First-principles data

LAK on r2SCAN geometries run on InGaZnO4 in the amorphous phase, Zn atom (bonded to 4 O; 3.32 Å from the defect) at an O vacancy holding one H (charge -1; as H on metal; the missing O was bonded to 1 In, 1 Ga and 1 Zn; nearest metals Ga at 1.4 Å, In at 1.7 Å, Zn at 2.2 Å, Zn at 3.3 Å and In at 3.5 Å) (remark: such values missed their lab check; a learned potential made the glass; metals trap two of the electrons, and in HSE06 such forms are almost never as stable as charge +1; the sign means little, as η is near 1) finished: quadrupole coupling C_Q of ⁶⁷Zn = -16.0 MHz